According to PBEsol, Lu substituting for Y (next to 6 Zn) in YZnSn (space group P63/mmc) (1 in 12) has a density of states within about 0.4 eV of the Fermi energy of 0.204 states/eV per atom. According to r2SCAN, Au6CuSn12 (space group R-3) (remark: doubtful) has a density of states within about 0.4 eV of the Fermi energy of 0.373 states/eV per atom. At the MS-PBEl level, Zr2Ta4Mo2Si3Ge (space group C2) shows a density of states within about 0.4 eV of the Fermi energy of 0.663 states/eV per atom. At the r2SCAN+rVV10 level, a palladium dopant on a zirconium site in cubic ZrN (substitution level 1/16) shows a density of states within about 0.4 eV of the Fermi energy of 0.310 states/eV per atom. At the vdW-DF-cx level, a neutral Rh vacancy in Sc3Rh2Al (space group P4/mmm) (24-atom cell) shows a density of states within about 0.4 eV of the Fermi energy of 0.614 states/eV per atom. According to HSE06, a neutral Mg vacancy in MgScS2 (space group R-3m) (28-atom cell) has a density of states within about 0.4 eV of the Fermi energy of 0.311 states/eV per atom. According to PBEsol, a platinum dopant on a palladium site in PdCo4Mn (space group P2/m, No. 10) (substitution level 1/6) has a density of states within about 0.4 eV of the Fermi energy of 1.066 states/eV per atom, a spin polarization around the Fermi energy of -33.52 %, a total spin moment per cell of 60.27 μB and a highest spin magnetic moment among all atomic sites of 2.964 μB. According to HSE06, Al4Ti7NaN4 (space group P-3m1, No. 164) (intermediate defect pair) has a density of states within about 0.4 eV of the Fermi energy of 0.315 states/eV per atom. At the BEEF-vdW level, a tin dopant on an indium site in BiIn2Pd8 (space group Cmmm, No. 65) (substitution level 1/6) shows a density of states within about 0.4 eV of the Fermi energy of 0.379 states/eV per atom. According to MS-PBEl, a neutral gold vacancy defect in AlAuNiHf (space group P-3m1, No. 164) (32-atom simulation cell) has a density of states within about 0.4 eV of the Fermi energy of 0.474 states/eV per atom. According to PBEsol, neutral interstitial helium in Ir8YSr3 (space group Cm, No. 8) (36-atom simulation cell) has a density of states within about 0.4 eV of the Fermi energy of 0.786 states/eV per atom. At the PBEsol level, a neutral lanthanum vacancy defect in Ni2LaMgSi2 (space group P-3m1, No. 164) (24-atom simulation cell) shows a density of states within about 0.4 eV of the Fermi energy of 0.568 states/eV per atom. According to HSE06, a neutral palladium vacancy defect (next to 2 Ca, 2 Nb and 8 Pd) in Pd6NbCa (space group P4/mmm, No. 123) (32-atom simulation cell) (remark: doubtful) has a density of states within about 0.4 eV of the Fermi energy of 0.225 states/eV per atom. At the rMS-RPBEl level, PbSnNi4Yb2 (space group P4/mmm, No. 123) (remark: doubtful) shows a density of states within about 0.4 eV of the Fermi energy of 0.652 states/eV per atom. According to r2SCAN, a neutral scandium vacancy defect (next to 4 Ag and 9 Sc) in AgRuSc4 (space group P4/mmm, No. 123) (24-atom simulation cell) has a density of states within about 0.4 eV of the Fermi energy of 0.888 states/eV per atom. According to r2SCAN, IrFeRuSi (space group F-43m, No. 216) has a density of states within about 0.4 eV of the Fermi energy of 0.563 states/eV per atom, a spin polarization around the Fermi energy of -54.99 % and a highest spin magnetic moment among all atomic sites of 3.240 μB.